{"compound": "Li2RaZn2O4", "space_group": "C2/m, no. 12", "method": "DFT-PBEsol", "ΔEf [eV atom⁻¹]": -1.83}
{"compound": "(CNCl)2(C2Cl6)", "space_group": "C2/m, no. 12", "method": "r2SCAN+D4", "theoretical min. direct gap [eV]": 4.87}
{"compound": "ZnGa2GeN4", "space_group": "I-42m", "method": "r2SCANh", "average volume per atom [Å³ per atom]": 11.3}
{"compound": "Co3F8", "space_group": "Cmmm, no. 65", "method": "spin-polarised G0W0@HSE06", "height of the lowest empty d state above the conduction band bottom from one-shot GW on top of HSE06 [eV]": 0.00}
{"compound": "Rb2MnF5", "space_group": "P4/mmm, no. 123", "method": "DFT-PBE", "average volume per atom [Å³ per atom]": 20.1}
{"compound": "CrSbS", "space_group": "P2_13, no. 198", "method": "r2SCAN+rVV10", "crystal density [g/cm^3]": 5.75, "formation energy ΔEcp relative to the most competing phases [meV per atom]": 131, "cohesive energy [eV atom⁻¹]": 3.70}
{"compound": "CsFePdF6", "space_group": "Pmmm, no. 47", "measured": "CsFePdF6 (cubic, Fd-3m): density = 4.51 g/cm³ (X-ray)", "method": "r2SCAN+U", "crystal density [g/cm^3]": 4.68, "formation energy ΔEcp relative to the most competing phases [meV per atom]": 84}
{"compound": "TiPO3F3", "space_group": "P-1", "system": "no spin", "method": "r2SCAN+rVV10", "crystal density [g/cm^3]": 2.88, "cohesive energy [eV atom⁻¹]": 5.52}